DFT results

When the recoil ejection of MoN from the surface of N-modified Mo(100) (1.3 N nm⁻² added to the bare surface) (kick along the outward normal to the group MoN as a whole with ligands that it shared with its neighbours, which has 9 Mo-Mo and 4 N-Mo bonds to the surface and whose Mo lies 0.60 Å below the highest atom, 0.79 nm² cell at 0 K) is calculated with r2SCAN molecular dynamics (remark: not checked against measurements; r2SCAN probably overstates the slab's magnetism), the outward kinetic energy left to the Mo once it has escaped (estimated after a recoil of 8.047 eV) is 0.33 eV, the outward kinetic energy left to the Mo once it has escaped (estimated after a recoil of 8.49 eV) is 0.81 eV, the outward kinetic energy left to the Mo once it has escaped (estimated after a recoil of 9.438 eV) is 1.75 eV and the outward kinetic energy left to the Mo once it has escaped (estimated after a recoil of 15.73 eV) is 7.29 eV.